{"formula": "ScTi3In3", "sg": "P63/m", "case": "(0001) surface, 11.7 Å film", "xc": "HISS", "remark": "doubtful: it includes the strain energy of another functional's geometry", "specific surface energy [J/m²]": 1.26}
{"formula": "MgPd₃Au₃(0001) slab", "sg": "P6₃/m", "case": "9.3 Å thick layer", "xc": "HSE06", "remark": "doubtful: it includes the strain energy of another functional's geometry", "specific surface energy [J/m²]": 1.01}
{"formula": "Hf₆N₅(1 1 0) slab", "sg": "C2/m", "case": "13.7 Å thick layer", "xc": "SOGGA", "remark": "doubtful: it includes the strain energy of another functional's geometry", "specific surface energy [J/m²]": 2.65}
{"formula": "HgP₂(0 0 1) slab", "sg": "P4₃2₁2", "case": "19.6 Å thick layer", "xc": "LDA", "remark": "doubtful: it includes the strain energy of another functional's geometry", "specific surface energy [J/m²]": 0.56}
{"formula": "ordered SnAs₀.₈P₀.₂(1 0 0) slab", "sg": "I4/mmm", "case": "8.0 Å thick layer", "xc": "HSE06", "remark": "doubtful: it includes the strain energy of another functional's geometry", "specific surface energy [J/m²]": 0.43}
{"formula": "Ti₂VSi₂Ge(0 1 0) slab", "sg": "Cmmm", "case": "4.3 Å thick layer", "xc": "r²SCAN", "specific surface energy [J/m²]": 1.06}
{"formula": "Pt₄AuCu(1 1 0) slab", "sg": "P4/mmm", "case": "3.9 Å thick layer", "xc": "HSE06", "remark": "doubtful: it includes the strain energy of another functional's geometry", "specific surface energy [J/m²]": 1.87}
{"formula": "ScCoFeGe2", "sg": "I-4m2", "case": "(100) surface, 3.9 Å film", "xc": "SevenNet-l3i5 (machine-learned potential)", "specific surface energy [J/m²]": 1.44}